| compound | space group | experiment | theory | result |
|---|---|---|---|---|
| Cs₂LiLaSb₂ | P-4m2 | - | r²SCAN with spin-orbit coupling | r2SCAN spin splitting at the valence band maximum 0.000 meV; Rashba parameter at the VBM (r2SCAN) 0.07 eV Å; r²SCAN spin-splitting energy ΔE at the CBM 5 meV; valley splitting Δ_v of the valence band edge at the r²SCAN level 0.000 meV |
| rhombohedral EuOF | - | EuOF (phase not stated): density 7.37 g/cm³ | r2SCAN | crystal density 7.37 g/cm3; signed distance to the hull of all other phases (positive above) -53 meV atom⁻¹; E_coh 5.59 eV atom⁻¹ |
| Na₂TiO₂S | C2/c | - | r2SCAN | formation enthalpy -2.29 eV atom⁻¹ |
| AlPO₃ | R-3 | - | r²SCAN+rVV10 | bulk modulus K 65 GPa |
| LiTaFe₂H₆ | Fm-3m | - | r2SCAN | calculated smallest direct gap 0.63 eV |
| K₂Cr₂S₅ | Fdd2 | - | PBE | largest local moment 1.55 μ_B; μ_0M_s 0.00 T; energy gain of the FM state over the most stable alternative spin configuration -10 meV per magnetic atom |
| BaTiF₅ | P2₁2₁2₁ | - | r2SCAN | net magnetic moment μ 0.00 Bohr magnetons per atom |
| PmPd₆Zn | Fm-3m | - | r2SCAN | formation enthalpy -0.53 eV atom⁻¹ |
| La(CN₂)I | P2₁/m | - | r²SCAN+rVV10 | signed distance to the hull of all other phases (positive above) 5 meV atom⁻¹ |
| Zr₃Nb₂N₆ | C2/m | - | r2SCAN | formation enthalpy -1.55 eV atom⁻¹ |
| SrHgAsF | P4/nmm | - | r2SCAN | volume 21.2 Å³/atom |
| Mg2ZnN2 | P42/nmc | - | HSE06 | calculated smallest direct gap 1.53 eV; crystal density 3.86 g/cm3 |